Simulation summary

Within rev-vdW-DF2, RhCl3 adsorbed on Si-terminated MnP-type RhSi(011) (axes b < a < c) precovered with 3.8 N(CH3)2 per nm² (supercell area of 1.58 nm²) (remark: the layer rearranges into a higher form than its reference, and a lower one may exist; an adsorbed state may be short-lived; it may split as it lands) is found to have a shortest Rh–Si bond length between adsorbate and surface of 2.30 Å, a d_min(Rh_ads-Rh_surf) of 2.75 Å, a shortest Cl–Rh bond length between adsorbate and surface of 2.54 Å, a shortest Cl–Si bond length between adsorbate and surface of 2.31 Å and a d_max(Rh-Cl) within the adsorbate of 2.44 Å.

electron-impact dissociative attachment of WF3Cl gas forming WF2Cl and F⁻ was studied in B2GP-PLYP-D3(BJ)//ωB97X-D3(BJ) (remark: not checked against measurements; a ground state's spin is unsure), where its 0 K thermochemical threshold energy equals 1.83 eV.

Within r2SCAN+rVV10, the reaction [C4H9S]* + Hf(OiPr)4 → OiPr* + [C4H9S]Hf(OiPr)3* (Hf(OiPr)4 = tetraisopropoxohafnium) at a full inhibitor layer of butanethiol (bound by BuSH → C4H9S* + ½ H2; 6.1 per nm²) on bare Cu(111) (1.48 nm² cell) (remark: not checked against measurements; a product has no bond to the surface, and might desorb; a surface atom is drawn up, over an unknown barrier; the separated products may be too high) is found to have an E(separated products) − E(separated reactants) of 4.90 eV.

An O atom (bonded to 1 In and 3 Zn; 2.94 Å from the defect) at an O vacancy holding two H (charge 0; as two H on metals; the missing O was bonded to 2 In, 1 Ga and 1 Zn; nearest metals Zn at 2.0 Å, Ga at 2.4 Å, In at 2.5 Å, In at 2.5 Å and Ga at 3.3 Å) in low-density amorphous structure of InGaZnO4 at 4.75 grams per cubic centimetre was studied in r2SCAN (remark: not checked against measurements; a learned potential made the glass; with the core hole its sign may differ), where its initial-state chemical shift of the O 1s binding energy from its mean in the defect-free film equals -0.25 eV and its initial-state chemical shift of the O 1s XPS binding energy from the same atom's defect-free value equals -0.01 eV.

the gas-phase dissociative electron attachment e⁻ + Rh(chd) → Rh⁻ + chd (chd: 1,3-cyclohexadiene) was studied in B2GP-PLYP-D3(BJ)//ωB97X-D3(BJ) (remark: not checked against measurements; an atom's spin-orbit lowering may be too small), where its 0 K thermochemical threshold energy equals 1.18 eV.

Within r2SCAN + Boltzmann transport, B2 ZnAu (remark: this method missed its lab check; the phonons aren't converged; the lattice has imaginary phonons at 295 K in one or more functionals) is found to have a λ_mfp at 295 K, from ρλ/ρe-ph of 7.91 nm and a λe (current-weighted, T = 295 K) of 9.27 nm.

a free-standing (010) film of 6 cation layers cut from antipolar orthorhombic (Pbca) ZrO2 (indexed on a 10.1 × 5.3 × 5.1 Å cell, with 2 × (O replaced by NH) on each face per 51 Å² cell) was studied in PBEsol on r2SCAN+rVV10 geometries (remark: not checked against measurements; sensitive to the arrangement of H), where its absolute electrostatic potential energy difference between the vacuum regions on either side of the slab equals 0.00 eV.

Within optB88-vdW//r2SCAN+rVV10, the reaction Ru(cymene)(chd) → C16H21Ru* + H* (by C-H scission; Ru(cymene)(chd) = (1,3-cyclohexadiene)(p-cymene)ruthenium) at a full inhibitor layer of aniline (bound by aniline → C6H6N* + ½ H2; 1.9 per nm²), less one molecule per cell, on pristine Ru(0001) (surface cell area 1.57 nm²) (remark: not checked against measurements; a higher saddle may lie on the way) is found to have an ETS relative to the separated reactants of -1.74 eV and a transition-state destabilization by the inhibitor (positive if raised), inhibited minus uninhibited surface at their respective best sites of 0.01 eV.